Computed values

PBEsol+D3(BJ) gives Sr4Al3GaGe4 [P-6m2] (remark: doubtful: it includes the strain energy of another functional's geometry) an energy of mixing from SrAlGe and SrGaGe in the P-6m2 structure of 0.635 meV/atom.